Computed values

## ScZrAg4Ga2 (P-6m2)
MACE-MPA-0 (machine-learned potential) results
E_f: -0.20 eV per atom

## Zr5NbC2N4 (Amm2)
r²SCAN results
E_f: -1.15 eV per atom

## NiCo2Sn2 (P3m1)
r2SCAN+rVV10 results
E_f: 0.09 eV per atom

## ScTl2InCl6 (R3)
DFT-LDA results
remark: doubtful: it includes the strain energy of another functional's geometry
E_f: -1.51 eV per atom

## CaLu2Au3 (P4/mmm)
r²SCAN results
E_f: -0.90 eV per atom

## Hf2Ti2C3 (I4/mmm)
AM05 results
remark: doubtful: it includes the strain energy of another functional's geometry
E_f: -0.76 eV per atom

## CuTeF6 (Fm-3m)
r²SCAN results
E_f: -1.94 eV per atom

## La4SnS3 (I4/mmm)
GGA-PBEsol results
E_f: -1.82 eV per atom

## CaZnIn5 (P4/mmm)
vdW-DF results
remark: doubtful: it includes the strain energy of another functional's geometry
E_f: -0.12 eV per atom

## Cs2LiRhF6 (P-3m1)
optB88-vdW results
E_f: -2.75 eV per atom

## Mg3Au2Ag (P4/mmm)
GGA-PBEsol results
E_f: -0.49 eV per atom

## Sc2MnAgC (P4/mmm)
HSE results
E_f: -0.39 eV per atom

## VWNbRu (F-43m)
OFR2 results
E_f: -0.09 eV per atom

## scandium aluminate (ScAlO3) (R3c)
MACE-MPA-0 (machine-learned potential) results
E_f: -3.39 eV per atom

## Pd3Ir3GeSi2 (P-6)
DFT-LDA results
remark: doubtful: it includes the strain energy of another functional's geometry
E_f: -0.47 eV per atom

## LaPt2Mg2 (P4/mmm)
HSE results
E_f: -0.96 eV per atom